Simulation summary

Crystal & Case & Theory & Remark & Result \\
\hline
W (110), bare & (cyclopentadienyl)tris(dimethylamido)hafnium adsorbed on a full inhibitor layer of 2,2,6,6-tetramethyl-3,5-heptanedione (enol) (bound by Hthd → C11H19O2* + ½ H2; 1.3 per nm²), 1.48 nm² supercell & transition-state theory on optB88-vdW//r²SCAN+rVV10 & not checked against measurements; with estimated vibrations & Arrhenius activation energy for molecular desorption (250 °C) 0.82 eV; log10(k_des/s⁻¹) for molecular desorption at 150 °C 9.4; log10(k_des/s⁻¹) for molecular desorption at 250 °C 11.3; log10(k_des/s⁻¹) for molecular desorption at 350 °C 12.5 \\
Ru (0001), bare & bis(ethylcyclopentadienyl)ruthenium adsorbed on a full inhibitor layer of benzaldehyde (bound by benzaldehyde → C7H5O* + ½ H2; 2.5 per nm²), 1.57 nm² supercell & transition-state theory on optB88-vdW//r²SCAN+rVV10 & not checked against measurements; with estimated vibrations & Arrhenius activation energy for molecular desorption (250 °C) 1.09 eV; log10(k_des/s⁻¹) for molecular desorption at 150 °C 5.2; log10(k_des/s⁻¹) for molecular desorption at 250 °C 7.7; log10(k_des/s⁻¹) for molecular desorption at 350 °C 9.4 \\
amorphous Al2O3 with 7.2 OH per nm² & MoO2Cl2 adsorbed on a full inhibitor layer of butyltrihydroxysilane (bound by Si(nBu)(OH)3 + OH* → SiC4H11O3* + H2O; 3.6 per nm²), less one molecule per cell,, 1.11 nm² cell & transition-state theory on rev-vdW-DF2//r²SCAN+rVV10 & not checked against measurements; one patch of a glass that a learned potential made; the reference layer relaxed to a lower form; the slab has a lower form; with estimated vibrations & Arrhenius activation energy for molecular desorption (400 °C) 0.69 eV; log10(k_des/s⁻¹) for molecular desorption at 250 °C 10.6; log10(k_des/s⁻¹) for molecular desorption at 400 °C 12.2; log10(k_des/s⁻¹) for molecular desorption at 550 °C 13.1 \\
amorphous Si3N4 slab terminated by F (4.3 per nm²) and NH (4.3 per nm²) & aniline adsorbed, 1.16 nm² supercell & transition-state theory on rev-vdW-DF2//r²SCAN+rVV10 & not checked against measurements; one patch of a glass that a learned potential made; the slab has a lower form & Arrhenius activation energy for molecular desorption (250 °C) 0.71 eV; log10(k_des/s⁻¹) for molecular desorption at 150 °C 9.9; log10(k_des/s⁻¹) for molecular desorption at 250 °C 11.6; log10(k_des/s⁻¹) for molecular desorption at 350 °C 12.6 \\
methylated amorphous SiO2 with 2.8 Si-CH3/nm² and 1.4 OH/nm² (model of SiOCH) & (3-aminopropyl)triethoxysilane adsorbed, 1.45 nm² supercell & transition-state theory on HSE06-D3(BJ)//r²SCAN+rVV10 & not checked against measurements; one patch of a glass that a learned potential made; the slab may have a lower form & Arrhenius activation energy for molecular desorption (250 °C) 1.42 eV; log10(k_des/s⁻¹) for molecular desorption at 150 °C 4.0; log10(k_des/s⁻¹) for molecular desorption at 250 °C 7.2; log10(k_des/s⁻¹) for molecular desorption at 350 °C 9.4; log10(k_des/s⁻¹) for molecular desorption at 450 °C 11.0 \\
amorphous HfO2 with 6.7 OH per nm² & H2 adsorbed on a full inhibitor layer of acetic acid (bound by AcOH + OH* → C2H3O2* + H2O; 6.7 per nm²), 1.19 nm² cell & transition-state theory on r²SCAN+rVV10 & this method missed its lab check on layers' densities and losses; one patch of a glass that a learned potential made & Arrhenius activation energy for molecular desorption (250 °C) 0.00 eV; log10 A (s⁻¹), molecular desorption, 250 °C 12.5; log10(k_des/s⁻¹) for molecular desorption at 150 °C 12.5; log10(k_des/s⁻¹) for molecular desorption at 250 °C 12.5; log10(k_des/s⁻¹) for molecular desorption at 350 °C 12.5; log10(k_des/s⁻¹) for molecular desorption at 450 °C 12.5 \\
amorphous Ta2O5 with 4.7 OH per nm² & H2O adsorbed on a full inhibitor layer of aniline (bound by aniline + OH* → C6H6N* + H2O; 3.9 per nm²), 1.27 nm² cell & transition-state theory on r²SCAN+rVV10 & this method missed its lab check on layers' densities and losses; one patch of a glass that a learned potential made; the slab has a lower form & Arrhenius activation energy for molecular desorption (250 °C) 0.81 eV; log10 A (s⁻¹), molecular desorption, 250 °C 16.1; log10(k_des/s⁻¹) for molecular desorption at 150 °C 6.5; log10(k_des/s⁻¹) for molecular desorption at 250 °C 8.3; log10(k_des/s⁻¹) for molecular desorption at 350 °C 9.6; log10(k_des/s⁻¹) for molecular desorption at 450 °C 10.4 \\
amorphous Si2N2O with 1.7 NH2, 3.4 OH and 3.4 NH per nm² & (dimethylamino)trimethylsilane adsorbed, 1.18 nm² cell & transition-state theory on ωB97M-V//r²SCAN+rVV10 & not checked against measurements; one patch of a glass that a learned potential made; the slab has a lower form & Arrhenius activation energy for molecular desorption (250 °C) 0.72 eV; log10(k_des/s⁻¹) for molecular desorption at 150 °C 9.4; log10(k_des/s⁻¹) for molecular desorption at 250 °C 11.1; log10(k_des/s⁻¹) for molecular desorption at 350 °C 12.2; log10(k_des/s⁻¹) for molecular desorption at 450 °C 13.0 \\
bare TiN(100) & bis(cyclopentadienyl)dihydridomolybdenum adsorbed on a full inhibitor layer of acetylacetone (enol) (bound by Hacac → C5H7O2* + ½ H2; 3.4 per nm²), 1.78 nm² cell & transition-state theory on r²SCAN+rVV10 & not checked against measurements; with estimated vibrations & Arrhenius activation energy for molecular desorption (250 °C) 0.45 eV; log10 A (s⁻¹), molecular desorption, 250 °C 17.0; log10(k_des/s⁻¹) for molecular desorption at 150 °C 11.6; log10(k_des/s⁻¹) for molecular desorption at 250 °C 12.7 \\
Mo (110), bare & MoOCl4 adsorbed on a full inhibitor layer of trimethoxy(propyl)silane (bound by Si(nPr)(OMe)3 → SiC5H13O2* + CH2O* + ½ H2; 2.0 per nm²), 1.54 nm² supercell & transition-state theory on optB88-vdW//r²SCAN+rVV10 & not checked against measurements; with estimated vibrations & Arrhenius activation energy for molecular desorption (400 °C) 3.25 eV; log10(k_des/s⁻¹) for molecular desorption at 250 °C -13.8; log10(k_des/s⁻¹) for molecular desorption at 400 °C -6.8; log10(k_des/s⁻¹) for molecular desorption at 550 °C -2.3 \\
amorphous WO3 with 4.1 OH per nm² (a model of tungsten's native oxide) & MoCl5 adsorbed on a full inhibitor layer of (dimethylamino)trimethylsilane (bound by SiMe3(NMe2) + H* → SiC3H9* + C2H7N; 2.7 per nm²), less one molecule per cell,, 1.46 nm² cell & transition-state theory on optB88-vdW//r²SCAN+rVV10 & not checked against measurements; one patch of a glass that a learned potential made; with estimated vibrations & Arrhenius activation energy for molecular desorption (400 °C) 0.89 eV; log10(k_des/s⁻¹) for molecular desorption at 250 °C 8.7; log10(k_des/s⁻¹) for molecular desorption at 400 °C 10.6; log10(k_des/s⁻¹) for molecular desorption at 550 °C 11.8 \\
Cu2O(100) with 5.6 bridging OH per nm² (a model of copper's native oxide), carrying the product of Mo(CO)6 → Mo(CO)5* + CO & H2 adsorbed, 1.43 nm² supercell & transition-state theory on r²SCAN+rVV10 & not checked against measurements & Arrhenius activation energy for molecular desorption (250 °C) 0.00 eV; log10 A (s⁻¹), molecular desorption, 250 °C 12.1; log10(k_des/s⁻¹) for molecular desorption at 150 °C 12.0; log10(k_des/s⁻¹) for molecular desorption at 250 °C 12.0; log10(k_des/s⁻¹) for molecular desorption at 350 °C 12.0; log10(k_des/s⁻¹) for molecular desorption at 450 °C 12.0 \\
hydroxylated monoclinic ZrO2(-111), with 4.5 bridging OH per nm² & tricarbonyl(trimethylenemethane)ruthenium adsorbed on a full inhibitor layer of bis(dimethylamino)dimethylsilane (bound by SiMe2(NMe2)2 + H* → SiC4H12N* + C2H7N; 2.3 per nm²), less one molecule per cell,, 1.33 nm² cell & transition-state theory on optB88-vdW//r²SCAN+rVV10 & not checked against measurements; with estimated vibrations & Arrhenius activation energy for molecular desorption (250 °C) 1.08 eV; log10(k_des/s⁻¹) for molecular desorption at 150 °C 4.3; log10(k_des/s⁻¹) for molecular desorption at 250 °C 6.8; log10(k_des/s⁻¹) for molecular desorption at 350 °C 8.5 \\
clean germanium (100) surface with p(2×2) ordering of buckled dimers & AsH3 adsorbed, 1.28 nm² supercell & transition-state theory on optB88-vdW//r²SCAN+rVV10 & not checked against measurements & Arrhenius activation energy for molecular desorption (250 °C) 0.53 eV; log10(k_des/s⁻¹) for molecular desorption at 150 °C 8.8; log10(k_des/s⁻¹) for molecular desorption at 250 °C 10.1; log10(k_des/s⁻¹) for molecular desorption at 350 °C 10.9; log10(k_des/s⁻¹) for molecular desorption at 450 °C 11.5 \\
Cu (110), bare & (dimethylamino)trimethylsilane adsorbed, 1.08 nm² supercell & transition-state theory on r²SCAN+rVV10 & - & Arrhenius activation energy for molecular desorption (250 °C) 1.22 eV; log10 A (s⁻¹), molecular desorption, 250 °C 18.1; log10(k_des/s⁻¹) for molecular desorption at 150 °C 3.5; log10(k_des/s⁻¹) for molecular desorption at 250 °C 6.3; log10(k_des/s⁻¹) for molecular desorption at 350 °C 8.1; log10(k_des/s⁻¹) for molecular desorption at 450 °C 9.5 \\
clean (100)-oriented TiC surface & HfCl4 adsorbed on a full inhibitor layer of butanethiol (bound by BuSH → C4H9S* + H*; 2.5 per nm²), 1.21 nm² supercell & transition-state theory on optB88-vdW//r²SCAN+rVV10 & not checked against measurements; with estimated vibrations & Arrhenius activation energy for molecular desorption (250 °C) 2.47 eV; log10(k_des/s⁻¹) for molecular desorption at 150 °C -11.7; log10(k_des/s⁻¹) for molecular desorption at 250 °C -6.1; log10(k_des/s⁻¹) for molecular desorption at 350 °C -2.3 \\
AlN(0001) with 3/4 ML NH2 and 1/4 ML NH3 on the top-layer Al atoms & 3-hexyne adsorbed, 1.00 nm² supercell & transition-state theory on optB88-vdW//r²SCAN+rVV10 & not checked against measurements; the polar slab has an unscreened field & Arrhenius activation energy for molecular desorption (250 °C) 0.55 eV; log10(k_des/s⁻¹) for molecular desorption at 150 °C 10.1; log10(k_des/s⁻¹) for molecular desorption at 250 °C 11.4; log10(k_des/s⁻¹) for molecular desorption at 350 °C 12.2; log10(k_des/s⁻¹) for molecular desorption at 450 °C 12.8 \\